amorphous SiO₂ with a surface OH concentration of 4.1 × 10¹⁴ cm⁻², etch step (*O)3SiF + H2O(g) + H2O(g) → (*O)2SiF(OH) + *OH + H2O(g) (H2O breaking the Si-O back bond, with a second H2O as the proton's relay), at the Si that starts bonded to F at 1.58, O at 1.60, O at 1.61 and O at 1.63 Å, whose 1.61 Å bond breaks, 1.45 nm² cell | HSE06-D3(BJ)//r2SCAN+rVV10 with a CCSD(T) cluster correction (remark: not checked against measurements; one patch of a glass that a learned potential made; one site of one small amorphous model; the reference surface relaxed to a lower form; the surface is metastable, as it has a lower form) | co-adsorption energy of both molecules before reaction (negative if bound): -1.11 eV